Computed values

[r²SCAN] AgTi2 in No. 139: lowest optical phonon at the zone centre (negative if imaginary) = 129.8 cm⁻¹
[r²SCAN] Ti2ZrNi in P4/mmm, on the lattice of Ti2NbNi: resistivity times mean free path, ρλ (in the basal plane) = 8.603 10⁻¹⁶ Ω m², resistivity times mean free path, ρλ (along c) = 20.69 10⁻¹⁶ Ω m²
[vdW-DF-cx] Ir2Sc3Mg in No. 123: calculated band gap = 0.0 eV
[HSE] Mg2GeO4 in Cmc21: calculated band gap = 5.3 eV [experimental value: Mg2GeO4 (spinel, Fd-3m): optical gap = 5.1 eV (film, spectroscopic ellipsometry)]
[GGA-PBEsol] CrGe in P213, +1.5% biaxial strain in the (001) plane: volume = 13 Å³ per atom
[DFT-LDA] Ti4PtZn in P4/mmm (remark: doubtful: it includes the strain energy of another functional's geometry): formation energy = -0.5 eV per atom
[r²SCAN] Sr4AlGa3O10 in Fmm2 (remark: doubtful): hole mass (harmonic mean over directions) = 1.467 m_e
[DFT-LDA] RhRuHfMg in No. 216: density of states within about 0.2 eV of the Fermi level = 0.544 states/eV per atom, mean Fermi velocity = 5.550 10⁵ m/s
[r²SCAN] Ag3CdAu2Pd6 in No. 107: volume = 16 Å³ per atom
[HSE06+D3(BJ)] PtHf2S4Se2 in No. 156: calculated band gap = 1.2 eV
[MACE-MPA-0 (machine-learned potential)] La2InCuSi2 in P-6m2: lowest optical phonon at the zone centre (negative if imaginary) = -98.77 cm⁻¹
[rVV10] InAlS3 in C2/m: volume = 24 Å³ per atom
[GGA-PBEsol] TaNbCo6 in P4/mmm: lowest optical phonon at the zone centre (negative if imaginary) = 140.9 cm⁻¹, resistivity from phonons at 300 K (in the basal plane) = 11.03 μΩ cm, resistivity from phonons at 300 K (along c) = 11.72 μΩ cm, electron-phonon coupling constant λ = 0.184, electrons' mean free path at 300 K = 9.807 nm
[GGA-PBEsol] Re4S4Te3Se in No. 160, (0001) biaxial strain, ε = -0.5% (remark: without LO-TO splitting): highest zone-center phonon frequency = 455 cm⁻¹
[r2SCAN+SOC] Zn2GeSeS3 in No. 8: formation energy = -0.7 eV per atom
[GGA-PBEsol] AlIn4P5 in No. 160: transverse speed of sound in a polycrystal = 2.800 km/s, elastic Debye temperature = 320.9 K
[GGA-PBEsol] Al3AuRh2Zr3 in No. 189: volume = 17 Å³ per atom
[GGA-PBEsol] WSc2B6 in No. 191: formation energy = -0.8 eV per atom
[HSE] Sn3MgPb2Se6 in No. 12: calculated smallest direct gap = 0.878 eV
[r²SCAN] ZnMgGeS4 in No. 82, -2.4% strain applied along the [110] axis: static dielectric constant = 8
[DFT-LDA] NbPt2 in I4/mmm: density of states within about 0.2 eV of the Fermi level = 0.486 states/eV per atom, mean Fermi velocity = 4.647 10⁵ m/s
[GGA-PBEsol] γ′-Co4N, (001) biaxial strain, ε = +1.6%: net magnetic moment = 1.2 μB per atom
[MACE-MPA-0+D3(BJ) (machine-learned potential)] CaC2N2SeS in No. 2: formation energy = -0.5 eV per atom
[GW (G0W0@PBE)] PdSi in No. 221: density of states within about 0.2 eV of the Fermi level = 0.315 states/eV per atom, mean Fermi velocity = 9.821 10⁵ m/s